DFT results

LDA run on Cu1 In3 S2 Sb2 (space group P-4m2) finished: electronic DOS in a window of about ±0.2 eV centered on the Fermi energy = 0.162 states/eV per atom, Hill shear modulus = 19.34 GPa, isotropic Young's modulus in the Voigt–Reuss–Hill (VRH) scheme = 52.24 GPa, elastic constant C11 = 97.76 GPa, elastic constant C12 = 39.08 GPa, elastic constant C13 = 49.78 GPa
PBEsol on HSE06 bands with spin–orbit coupling run on molybdenum dinitride (space group P-6m2) finished: mobility of holes parallel to the basal plane at room temperature = 1951 cm² V⁻¹ s⁻¹, μh along c at room temperature = 5068 cm² V⁻¹ s⁻¹, μh (strain-plane average, 300 K) = 1951 cm² V⁻¹ s⁻¹, hole mobility μ⊥ at room temperature (perpendicular to the strain plane) = 5068 cm² V⁻¹ s⁻¹
r²SCAN+rVV10 run on NbSe2H (space group R3m) finished: average electron effective mass = 0.60 mₑ
MACE-MPA-0 (machine-learned potential) run on Bi1 Ca1 O6 Sb1 Ti1 (space group R3) finished: Γ-point frequency of the computational cell's topmost phonon branch = 625.5 cm^-1
HSEsol run on Pt (space group Fm-3m) finished: electronic DOS in a window of about ±0.4 eV centered on the Fermi energy = 1.268 states/eV per atom
TPSS run on Ca1 In2 Mg1 (space group Fm-3m) finished: E_form = -0.32 eV per atom
LDA run on Ga2 S2 Se1 (space group Imm2) finished: E_form = -0.68 eV per atom
r2SCAN run on ScAsSSe3 (space group P1) finished: lowest optical-branch frequency at the BZ center (negative for an imaginary mode) = 45.13 cm^-1